BaSrTiF<sub>6</sub> (#11) by r2SCAN+U => average volume per atom 15.8 Å³/atom